At the PBEsol level, tetragonal Co6MoTa (space group I4mm) shows a volume of 11.3 Å³ per atom.
According to r2SCAN, monoclinic Bi2O7Sr2 (space group C2/m) has a mean distance from the Sr site to its 6 nearest neighbours of 2.504 Å.